Simulation summary

* Ta3AlC2 [P6_3/mmc], carbon-site silicon (Si_{C}), site fraction 1/16: DFT (r2SCAN) density of states N(E) averaged over approximately E_F ± 0.4 eV 0.200 states/eV per atom